formula  symmetry  case  functional  remark  workfunction [eV]
Ca2Cu3  -  (10-10) film, about 11 Å thick, with Eu for the outermost Ca  hybrid DFT (HSE06)  -  2.80
MoRh3Al2  P4/mmm, No. 123  (1 1 0) slab, 6.1 Å thick film  DFT (r2SCAN)  -  4.72
Sc2Ta3C4  C2/m, No. 12  (0 0 1) slab, 6.9 Å thick film  DFT (r2SCAN)  -  2.60
CuAu5Sn4  -  thin (110)-oriented layer, roughly 12 Å in thickness, outermost Sn sites occupied by Si  vdW-DF2  -  4.83
V4Pd5  I4/mmm, No. 139  (0 0 1) slab, 3.7 Å thick film  hybrid DFT (HSE06)  -  4.36
Mg8PdAu2  Immm, No. 71  (0 0 1) slab, 12.5 Å thick film  r²SCAN+SOC  -  3.87
WCo3  Pmmn, No. 59  (1 0 0) slab, 6.1 Å thick film  DFT-PBEsol  -  5.12
BaAu3Si  R3m, No. 160  (11-20) slab, 6.8 Å thick film  DFT (r2SCAN)  doubtful: the cells may differ in a second way, such as a distortion that only some of them made, so their differences needn't come from the stated change  3.81